Calculated properties

crystal  symmetry  theory  rigidity modulus [GPa]  modulus of elasticity [GPa]  Poisson's ratio ν  ρ [g/cc]  B [GPa]  A^U  expt.
B2CaLaPd8  P6/mmm, no. 191  r2SCAN  56.5  150  0.32  8.99  141  0.32  -
Mg3Ni2Sn  Fd-3m, no. 227  r2SCAN  43.6  112  0.28  5.05  85.0  0.19  -
MgTaTi  P4/nmm, no. 129  r2SCAN  47.4  120  0.26  7.29  81.7  1.5  -
Ba2MgP2  Ibam  r2SCAN+rVV10  19.8  51.8  0.31  4.04  45.1  0.46  -
V3Cr5  P4/mmm  r2SCAN  81.9  199  0.21  6.72  116  0.37  -
BaCo2In9  P6/mmm, no. 191  r2SCAN  36.6  92.1  0.26  7.59  63.4  0.06  -
InF2  C2/c  r2SCAN  18.9  46.2  0.22  5.13  26.9  1.0  InF2 (phase not stated): density = 6.1 g/cm³
Ag2MgF5  Pbcn  r2SCAN  11.0  30.0  0.37  4.89  32.1  3.2  -
Br12ClLa7  R-3, no. 148  r2SCAN+rVV10  14.6  37.4  0.28  4.98  28.1  1.6  -
CaTi2O2(PO4)2  Fdd2  r2SCAN  70.4  177  0.26  3.48  118  0.29  -
NbTa4Ti  P-3m1, no. 164  r2SCAN  48.6  134  0.37  13.4  175  0.04  -
CrInPd6  P4/mmm, no. 123  r2SCAN  49.0  134  0.36  10.9  163  1.8  -
Br6In2Th  C2/c, no. 15  r2SCAN+rVV10  9.2  24.1  0.31  5.49  20.7  1.3  -
C6H2N6O2  P21/c, no. 14  r2SCAN+rVV10  10.7  28.2  0.32  1.95  22.1  9.4  -
CBrF3 (trifluorobromomethane)  P21/c, no. 14  r2SCAN+rVV10  4.6  11.8  0.28  2.95  8.8  0.86  -
RbIO2F2  Pca21  r2SCAN  8.8  23.2  0.32  4.12  21.5  0.72  -
C4CsKN4Ni  C2/c, no. 15  r2SCAN  6.0  15.8  0.33  2.60  14.8  4.1  -
Ba3LaSb2O9  P-3m1  r2SCAN  62.1  159  0.28  6.50  120  0.44  -
InRh2Ta2  I4/mmm, no. 139  r2SCAN  47.8  132  0.38  13.4  182  1.6  -
MnTe3Zr  P21/m, no. 11  r2SCAN+rVV10  28.3  72.9  0.29  6.58  53.5  1.3  -
Pt2ZnZr  Pmmn, no. 59  r2SCAN  56.9  155  0.36  14  191  0.94  -
Ag2Ga2Mg4Zn  P-1, no. 2  r2SCAN  27.0  70.6  0.30  5.17  58.8  0.69  -
Ba3FeO5  Pnma, no. 62  r2SCAN+U  29.2  76.3  0.31  5.75  65.1  0.18  -
C16H24CoKO10  R3, no. 146  r2SCAN+rVV10  3.6  9.8  0.36  1.52  11.5  1.3  -